When alpha-quartz BeF2 (P3121) is calculated with GGA-PBE, the static permittivity is 3.5.

We ran r²SCAN on WC (P63mc) and found that its density of states within about 0.2 eV of the Fermi level is 0.225 states/eV per atom and its mean Fermi velocity is 3.711 10⁵ m/s.

When Ba2BiTaO6 (P4/mmm) (in the unit cell of Sr2BiTaO6) is calculated with r²SCAN, the mean distance to the nearest neighbour is 2.229 Å and the mean distance from the Ba site to its 12 nearest neighbours is 3.000 Å.

When GeSi3O8 (Cmmm) (-0.5% biaxial strain in the (001) plane) is calculated with GGA-PBEsol, the static permittivity is 11.2.

We ran MACE-MPA-0 (machine-learned potential) on HfZrGe2O8 (C2/m) (+1% uniaxial strain along [010]) and found that its volume is 11.4 Å³ per atom.

When ScYAl2O6 (P4/mmm) is calculated with MACE-MPA-0 (machine-learned potential), the bulk modulus is 203 GPa.

We ran r²SCAN on Ti2ZrO6 (Immm) and found that its volume is 9.8 Å³ per atom.

When fluorite-type SiO2 (Fm-3m) is calculated with PET-OMAD-S (machine-learned potential), the energy relative to the P3121 structure is 1126 meV/atom.

When Ga2PSb (P-4m2) is calculated with GGA-PBEsol, the volume is 24.0 Å³ per atom.

We ran GGA-PBEsol on LaCrO2S (P4/mmm) (remark: not the ground state) and found that its net moment is 0.59 μB per atom.

When Pt2Ge3 (Pnma) is calculated with GGA-PBEsol, the volume is 17.3 Å³ per atom.

We ran GGA-PBE on β-Si3N4 (P63/m) (+1.6% uniaxial strain parallel to [0001]) and found that its calculated smallest direct gap is 4.215 eV. When unstrained Si3N4 (γ, spinel, Fd-3m) is measured, the band gap is 5.05 eV (direct).